DFT results

amorphous InGaZnO4 of low density (5.24 g/cm³), Ga atom (bonded to 4 O; 3.18 Å from the defect) at interstitial H (charge +1; as a hydroxyl; nearest metals Zn at 2.4 Å, In at 2.6 Å, In at 2.9 Å, In at 3.1 Å and Ga at 3.2 Å)
functional: HSE06 on r2SCAN geometries
remark: such values missed their lab check; a learned potential made the glass; the sign means little, as η is near 1
quadrupole coupling C_Q of ⁷¹Ga: 14.4 MHz